Simulation summary

r²SCAN+rVV10 gives I/Al(110) with 13.3 I atoms nm⁻² adsorbed on the originally clean surface (surface unit cell of 0.90 nm²) (remark: a rebuilt layer, which a real surface needn't reach; from a provisional projection) an ICOHP_avg,before of retained Al–Al back bonds for surface Al that ends up bonded to 1 added I of -1.80 eV and a back-bond strength as mean ICOHP after modification, intact Al–Al bonds of surface Al bonded to 1 added I of -2.39 eV.